Simulation summary

Compound & Space group & Case & Functional & Remark & Result & observed \\
\hline
MoCr$_{5}$ZrP$_{4}$ & No. 38 & - & PBEsol & - & density of states N(E) averaged over approximately E$_{F}$ ± 0.4 eV 0.983 states/eV per atom; spin polarization around the Fermi energy 15.88 %; max. atomic spin moment m$_{s}$ 0.674 μ_B & - \\
AlZnY$_{2}$ (110) surface & No. 225 & film thickness 5.0 Å & vdW-DF-C09 & doubtful: it includes the strain energy of another functional's geometry & surface energy per unit area 1.53 J m⁻² & - \\
ZnTi$_{2}$Ge$_{3}$ & No. 38 & - & PBEsol & - & atomic volume 15.3 Å3/atom & - \\
GaCoFe$_{4}$ (101) surface & No. 123 & film thickness 10.8 Å & HSE06 & - & magnetic moment per atom 2.24 μB per atom & - \\
CuAg$_{2}$Mg & No. 225 & - & HSE06 & - & density of states N(E) averaged over approximately E$_{F}$ ± 0.2 eV 0.259 states/eV per atom; average v$_{F}$ 14.29 10⁵ m/s & - \\
RhLaP (110) surface & No. 109 & film thickness 5.8 Å & r2SCAN & - & calculated energy band gap 0.00 eV & bulk RhLaP (I41md): band gap 0 eV (a metal, no gap) \\
Rh$_{6}$HfSb & No. 123 & neutral C interstitial defect, supercell of 32 atoms & HSE06 & - & density of states N(E) averaged over approximately E$_{F}$ ± 0.4 eV 0.436 states/eV per atom & - \\
sodium tin bromide & - & point defect Cl$_{Br}$ (next to 3 Na and 3 Sn) in a sheet, 1 in 12 & LDA & - & valence band maximum below the vacuum level 6.60 eV & - \\